Simulation summary

Task: estimate the r2SCAN+rVV10 result for an isolated slab with 8 metal-atom layers built from bulk ferroelectric Pca21 ZrO2 in the (011) orientation (polar axis c, with 2 × (F⁻ added on the positive face and O replaced by F on the negative face) per 38 Å² cell) (remark: not checked against measurements; it may have no barrier to the lower form; only metastable).
Answer: average Bader charge per cation in cation layer 7 from the P+ surface 2.69 e and average Bader charge per cation in cation layer 8 from the P+ surface 2.62 e

Q: What does r2SCAN + Boltzmann transport with a constant relaxation time give for Ca2Pd2Ge (calcium palladium germanide) (space group #43) (r2SCAN structure, axes c < a < b) (remark: this method missed its lab check on Hall coefficients for a constant mean free path; the mean Hall coefficient's sign depends on the scattering that is assumed; so anisotropic that a polycrystal's value can lie far from the mean)?
A: The ordinary Hall coefficient R_0 at 295 K in a weak field parallel to a (negative for electron-like carriers) is -5.52 ×10⁻¹⁰ m³/C, the low-field Hall coefficient R_0 for H ∥ b at T = 295 K is 3.24 ×10⁻¹⁰ m³/C, the low-field ordinary Hall coefficient R_H at 295 K for B ∥ c is 24.1 ×10⁻¹⁰ m³/C and the ordinary Hall coefficient R_0 in the weak-field limit at 295 K, averaged over directions (negative for electron-like carriers) is 7.27 ×10⁻¹⁰ m³/C.

Task: estimate the B2GP-PLYP-D3(BJ)//ωB97X-D3(BJ) result for the reaction AsOBr3(g) → AsOBr2(g) + Br(g) (remark: not checked against measurements).
Answer: ΔE_diss(0 K) 2.33 eV

Q: What does a collision-limit estimate on ωB97M-V//PBE0-D3(BJ) give for the gas-phase reaction BiI2 → BiI + I (remark: not checked against measurements; spin-orbit coupling is treated only roughly)?
A: The upper bound on log10(k∞/s⁻¹) at 200 °C is -0.9, the upper bound on log10(k∞/s⁻¹) at 300 °C is 1.9 and the upper bound on log10(k∞/s⁻¹) at 400 °C is 3.8.

Task: estimate the LAK result for intermetallic RhBi2 (space group #14) (r2SCAN structure, axes b < a < c).
Answer: v_F (Fermi-surface average) 5.27 ×10⁵ m/s

Q: What does LAK on r2SCAN geometries give for an In atom (bonded to 5 O; 2.57 Å from the defect) at interstitial H (charge +1; as a hydroxyl; nearest metals Ga at 2.4 Å, In at 2.6 Å, Zn at 3.2 Å, Zn at 3.4 Å and Ga at 3.8 Å) in low-density amorphous InGaZnO4 (5.24 g/cm³) (remark: such values missed their lab check, which had only other elements; a learned potential made the glass; the structure isn't a minimum in HSE06)?
A: The C_Q (e²qQ/h) of ¹¹⁵In is 94 MHz.

Task: estimate the LAK on r2SCAN geometries result for an O atom (bonded to 2 In and 1 Ga; 3.06 Å from the defect) at interstitial H (charge -1; as a hydroxyl; nearest metals Ga at 2.4 Å, In at 2.6 Å, In at 2.7 Å, Ga at 2.8 Å and Ga at 2.9 Å) in amorphous In-Ga-O with In:Ga = 1:1 (remark: such values missed their lab check; a learned potential made the glass; the structure isn't a minimum in HSE06; metals trap two of the electrons, and in HSE06 such forms are almost never as stable as charge +1; includes a lasting rearrangement of the glass).
Answer: ¹⁷O QCC (C_Q) 4.68 MHz

Q: What does PBEsol give for Co segregated to the coincidence interface between Cu(111) and C-terminated 3C-SiC(-1-1-1) (one solute atom per 0.72 nm², matched at 13:9 surface cells, rotated by 13.9°, SiC strained by -1.4% and -1.4%) (remark: the same calculation in r2SCAN missed its lab check; an idealized interface, with no sites tried inside the SiC)?
A: The Rice-Wang ΔW_sep per solute, solute retained on the cleaved Cu surface (< 0 embrittling) is 0.20 eV.